First-principles data

## zincite (ZnO), nitrogen-lithium pair (N(O)–Li(i)), charge +1, spin 1/2, about Cs symmetry, nucleus: N with 4 Zn at 1.96 to 2.18 Å, part of the defect and with the most spin
r2SCAN on HSE06 geometries results
¹⁴N quadrupole coupling constant e²qQ/h: 5.09 MHz
net spin within the atom's Voronoi cell: 0.665 electrons